DFT results

barium titanium selenide (BaTiSe3) [Pm-3m]; PBEsol+DMFT; largest long-lived d-shell local moment in the paramagnetic state 0.046 μB; largest instantaneous d-electron local moment 1.486 μB; quasiparticle mass renormalization 1.062
intermetallic AuAl8 [I4/mmm], -1.5% equibiaxial strain in (100); r2SCAN; electronic density of states near the Fermi level (within about 0.2 eV) 0.305 states/eV per atom; E_strained − E_unstrained 4.639 meV/atom; mean in-plane normal stress in the tension-positive convention -3.238 GPa
NbMo3C4 [Fmm2]; PET-OMat-S (machine-learned potential); lowest optical-branch frequency at the BZ center (negative for an imaginary mode) 217.4 cm⁻¹
ordered Cd0.8Zn0.2S [I-4m2], -0.8% equibiaxial strain in (001); PBEsol (remark: doubtful); k at 589 nm 0.259
LaZrN2 [R-3m], +0.75% biaxial strain in the (0001) plane; r2SCAN; out-of-plane strain ε⊥ for the (0001) orientation -0.540 %
PbSnO3 [Fd-3m]; N12; electronic density of states near the Fermi level (within about 0.4 eV) 0.735 states/eV per atom
intermetallic YNiAl3 [Pnma], +1.5% axial strain along [010] at fixed cross-section; PET-OMAD-S (machine-learned potential); E_strained − E_unstrained 1.973 meV/atom; σ (uniaxial, tension positive) 2.416 GPa
Ag4CO6Si [Pm]; OFR2; E_onset (α = 10 μm⁻¹) 2.273 eV; reflectance (589 nm) 20.41 %; 589 nm refractive index 2.594; k at 589 nm 0.345; 193 nm refractive index 1.912; k at 193 nm 1.016